Computed values

formula; space group; case; theory; result
BaBi2O6; P-31m; temperature: 300; hybrid DFT (HSE06); "lattice thermal conductivity in its best direction at 300 K by the Boltzmann equation in HSE06 5.56 W/(m K); mean lattice thermal conductivity with one isotope of each element at 300 K by the Boltzmann equation in HSE06 4.59 W/(m K); share of the heat-carrying phonons' scattering that is by four-phonon collisions at 300 K by the Boltzmann equation in HSE06 8.2 %; free path beyond which half of the heat is carried at 300 K by the Boltzmann equation in HSE06 25.3 nm; lattice thermal conductivity along a at 300 K by the Boltzmann equation in HSE06 5.56 W/(m K); lattice thermal conductivity along b at 300 K by the Boltzmann equation in HSE06 5.56 W/(m K)"
Ba2 O3 Zn1; C2/c, monoclinic; -; hybrid DFT (HSE06); lattice thermal conductivity in its best direction at 300 K by the Boltzmann equation in HSE06 1.80 W/(m K)